Formula, Space group, Case, Method, Remark, Result
Zn3SnTeSe3, Pm, -, r2SCAN meta-GGA, without LO-TO splitting, highest Γ-point phonon frequency 224 cm⁻¹
Al3Se2S2, C2/m, -, PET-OMat-S (machine-learned potential), -, bulk modulus B 56 GPa
zinc-blende indium(III) antimonide, -, +2.4% uniaxial strain along [110], DFT (PBEsol), -, E_strained − E_unstrained 2.911 meV per atom; uniaxial normal stress (compression negative) 1.296 GPa
LaLi4In, Cmmm, -, HSE06 hybrid DFT, -, "density of electronic states g(E) within roughly 0.2 eV on either side of the Fermi level 0.485 states/eV per atom; arithmetic mean of the Voigt and Reuss shear moduli 16.73 GPa; E_VRH 41.92 GPa; Poisson's ratio ν_H in the Hill approximation 0.253; speed of sound (longitudinal, polycrystalline) 3.831 km/s; transverse sound velocity v_t of the polycrystalline aggregate 2.202 km/s"